{"compound": "titanium bismuth oxide (TiBiO3)", "space_group": "R-3c, no. 167", "method": "DFT (r2SCAN)", "density of states within about 0.2 eV of the Fermi level [states/eV per atom]": 0.389}
{"compound": "intermetallic MgIr2Sn2", "space_group": "P-3m1, no. 164", "method": "WC", "density of states within about 0.2 eV of the Fermi level [states/eV per atom]": 0.407}
{"compound": "BaLaRu2O6", "space_group": "P4/mmm", "system": "on the lattice of BaLaFe2O6", "method": "MS-B86bl", "remark": "doubtful: the cells may be in different spin or electronic states, so their differences needn't come from the stated change", "density of states within about 0.2 eV of the Fermi level [states/eV per atom]": 0.785}
{"compound": "intermetallic Au5Sn", "space_group": "R32, no. 155", "system": "+3% shear strain between [0001] and [1-100]", "method": "MS-PBEl", "density of states within about 0.2 eV of the Fermi level [states/eV per atom]": 0.267, "shear stress [GPa]": 1.046}
{"compound": "intermetallic NiCu9", "space_group": "Cm, no. 8", "method": "DFT (r2SCAN)", "density of states within about 0.2 eV of the Fermi level [states/eV per atom]": 0.367}
{"compound": "titanium cobalt palladium silicide (Ti3Co2PdSi3)", "space_group": "Amm2, no. 38", "method": "BLYP", "density of states within about 0.2 eV of the Fermi level [states/eV per atom]": 0.891}
{"compound": "intermetallic MgIn7", "space_group": "Fm-3m, no. 225", "method": "DFT (r2SCAN)", "remark": "doubtful", "density of states within about 0.2 eV of the Fermi level [states/eV per atom]": 0.308}
{"compound": "Co3PdSiGe3", "space_group": "Cm, no. 8", "method": "DFT (r2SCAN)", "density of states within about 0.2 eV of the Fermi level [states/eV per atom]": 0.527}
{"compound": "intermetallic In5Sn2", "space_group": "C2/m, no. 12", "system": "+1.5% uniaxial strain along [100]", "method": "DFT-PBEsol", "remark": "doubtful", "density of states within about 0.2 eV of the Fermi level [states/eV per atom]": 0.453}
{"compound": "PbSiGe2", "space_group": "Pmm2", "system": "+1.5% biaxial strain in the (001) plane", "method": "LAK", "density of states within about 0.2 eV of the Fermi level [states/eV per atom]": 0.041}
{"compound": "intermetallic Zr4RhMn", "space_group": "I422, no. 97", "method": "vdW-DF-cx", "density of states within about 0.2 eV of the Fermi level [states/eV per atom]": 1.097}
{"compound": "A15 trivanadium silicide", "space_group": "Pm-3n, no. 223", "system": "-0.5% uniaxial strain along [110]", "method": "DFT (r2SCAN)", "density of states within about 0.2 eV of the Fermi level [states/eV per atom]": 1.414, "energy relative to the unstrained cell [meV/atom]": -0.350, "uniaxial stress, positive in tension [GPa]": -0.327}
{"compound": "intermetallic FeIn4", "space_group": "Im-3m, no. 229", "method": "optB88-vdW", "remark": "doubtful", "density of states within about 0.2 eV of the Fermi level [states/eV per atom]": 0.376}
{"compound": "Mn2B", "space_group": "I4/mcm", "system": "at 4 GPa", "method": "DFT-PBEsol", "density of states within about 0.2 eV of the Fermi level [states/eV per atom]": 0.801}
{"compound": "intermetallic V2WNb2", "space_group": "R-3m, no. 166", "system": "on the lattice of V2WMn2", "method": "LAK", "density of states within about 0.2 eV of the Fermi level [states/eV per atom]": 0.881}
{"compound": "Co2Pt4AuNi", "space_group": "P4mm", "method": "DFT (r2SCAN)", "density of states within about 0.2 eV of the Fermi level [states/eV per atom]": 0.817, "spin polarisation near the Fermi level [%]": -60.76, "largest spin moment on one atom [μB]": 2.199}
{"compound": "CsPo", "space_group": "Fm-3m, no. 225", "method": "DFT-PBEsol", "density of states within about 0.2 eV of the Fermi level [states/eV per atom]": 3.232, "mean Fermi velocity [10⁵ m/s]": 1.662, "energy relative to the Pbam structure [meV/atom]": 501.5}
{"compound": "ZnZr4In5", "space_group": "P4/mmm", "method": "DFT (r2SCAN)", "density of states within about 0.2 eV of the Fermi level [states/eV per atom]": 0.562}
{"compound": "intermetallic Sc2Pd2Sn", "space_group": "P4/mbm, no. 127", "method": "hybrid DFT (HSE06)", "density of states within about 0.2 eV of the Fermi level [states/eV per atom]": 0.442}
{"compound": "cobalt titanium sulfide (CoTi2S4)", "space_group": "C2/m, no. 12", "method": "DFT-PBEsol", "density of states within about 0.2 eV of the Fermi level [states/eV per atom]": 0.574}
{"compound": "TiVGe4", "space_group": "F222", "system": "+0.8% biaxial strain in the (001) plane", "method": "DFT-PBEsol", "density of states within about 0.2 eV of the Fermi level [states/eV per atom]": 0.458, "energy relative to the unstrained cell [meV/atom]": 1.413, "mean in-plane stress, positive in tension [GPa]": 1.978}
{"compound": "intermetallic Ta2RhPt", "space_group": "Cmmm, no. 65", "method": "PBEsol+SOC", "density of states within about 0.2 eV of the Fermi level [states/eV per atom]": 0.684}
{"compound": "vanadium ditelluride", "space_group": "R3m, no. 160", "system": "at 1 GPa", "method": "HSE06+D3(BJ)", "density of states within about 0.2 eV of the Fermi level [states/eV per atom]": 0.122, "spin polarisation near the Fermi level [%]": 56.06, "largest spin moment on one atom [μB]": 1.435}
{"compound": "V8Cr", "space_group": "I4/mmm", "method": "PBEsol+SOC", "density of states within about 0.2 eV of the Fermi level [states/eV per atom]": 1.585}
{"compound": "zirconium titanium gallium oxide (ZrTi5Ga2O2)", "space_group": "Amm2, no. 38", "method": "DFT (r2SCAN)", "density of states within about 0.2 eV of the Fermi level [states/eV per atom]": 0.603}
{"compound": "Nb3TaAsP3", "space_group": "Cm, no. 8", "system": "-3% biaxial strain in the (001) plane", "method": "DFT-PBEsol", "density of states within about 0.2 eV of the Fermi level [states/eV per atom]": 0.137, "energy relative to the unstrained cell [meV/atom]": 29.98, "mean in-plane stress, positive in tension [GPa]": -10.23}
{"compound": "CePtSi", "space_group": "I41md", "system": "at 1.5 GPa", "method": "OFR2", "density of states within about 0.2 eV of the Fermi level [states/eV per atom]": 1.605}
{"compound": "intermetallic Co2Al3", "space_group": "P-3m1, no. 164", "system": "+1% biaxial strain in the (11-20) plane", "method": "WC", "density of states within about 0.2 eV of the Fermi level [states/eV per atom]": 0.796}
{"compound": "V3HfC3Si", "space_group": "R3m, no. 160", "method": "DFT (r2SCAN)", "density of states within about 0.2 eV of the Fermi level [states/eV per atom]": 0.634}
{"compound": "Ti5Al", "space_group": "Cmmm", "system": "+1.6% biaxial strain in the (001) plane, other dimensions held", "method": "DFT-PBEsol", "remark": "doubtful: the average over energy may be far from the value at the Fermi level itself, and can even change the other way", "density of states within about 0.2 eV of the Fermi level [states/eV per atom]": 1.303}
{"compound": "hafnium zirconium vanadium selenide (HfZrVSe6)", "space_group": "R3, no. 146", "method": "r²SCAN+D3(BJ)", "density of states within about 0.2 eV of the Fermi level [states/eV per atom]": 0.364, "spin polarisation near the Fermi level [%]": 70.73, "largest spin moment on one atom [μB]": 1.467}
{"compound": "intermetallic RuCu3Al5", "space_group": "I-4m2, no. 119", "method": "DFT (r2SCAN)", "density of states within about 0.2 eV of the Fermi level [states/eV per atom]": 0.442}